DFT results

formula  symmetry  system  method  remark  result  observed
delta′-NbN  P6₃/mmc  -  PBE  -  lattice constant a 2.982 Å; lattice constant c 5.564 Å  a = 2.97, c = 5.55 Å (δ')
InTa₄Te₄Se₄  F4̄3m  -  PBEsol  -  calculated band gap 0.00 eV  -
SnHfS₂Se₂  P3m1  neutral V_Sn, periodic cell with 24 atoms  HSEsol  -  calculated widest gap near the Fermi level 1.303 eV; calculated gap between filled and empty levels 1.303 eV  -
MoWSi₄ (100)  C2/m  thickness t = 4.0 Å  PBEsol  -  surface energy 2.50 J/m2  -
half-Heusler BiCoZr  -  neutral V_Bi, periodic cell with 24 atoms  r2SCAN  -  mean outward shift of the defect site's first shell of neighbours 0.050 Å; largest shift of a host atom 0.050 Å  -
Ti2CoCu  P21/m  (010) surface, 7.5 Å film  PBEsol  -  work function 3.16 eV  -
AgPd₃ (100)  I4/mmm  thickness t = 7.8 Å  LDA  doubtful  density of states within about 0.2 eV of the Fermi level 1.257 states/eV per atom  -
Mo₂TiSi₆  C222  neutral Bᵢ, periodic cell with 36 atoms  r2SCAN+SOC  -  density of states within about 0.4 eV of the Fermi level 0.311 states/eV per atom  -